Sb$_{2}$Se$_{2}$Te (R3m) (uniaxially strained by +2.4% along [1-100]) was studied in HSE06+D3(BJ), where its calculated band gap equals 0.31 eV. Within vdW-DF, AgNb (P4/nmm) (remark: doubtful) is found to have a mean Fermi speed of 5.151 10⁵ m/s. Ca$_{2}$N$_{2}$H (C2/c) was studied in DFT-r2SCAN, where its lowest optical-branch frequency at the BZ center (negative for an imaginary mode) equals 156.4 cm-1. Within DFT (LDA), H (I4/mmm) (under 2 GPa) is found to have a lowest optical-branch frequency at the BZ center (negative for an imaginary mode) of 258.0 cm-1.